bare Co(0001), surface Co atom (bonded to 9 Co, and to Al of the adsorbate; level with the adsorbate-free surface's top heavy atom; one of 3 alike) beside reacted AlHMe2 (split into CH3Al (on Co), H (on Co) and CH3 (on Co)), coverage 1.19 per nm² by r²SCAN ΔSCF on r²SCAN+rVV10 geometries (remark: its lab check passed, but had no case like this; other products may be lower; about the mean of a spin-split line) => ΔBE(Co 2p3/2) vs. the substrate peak -0.02 eV, Co 2p3/2 CLS in the initial-state approximation, relative to the substrate peak -0.09 eV, Co 2p3/2 core-level shift from the substrate line (final-state part only) 0.07 eV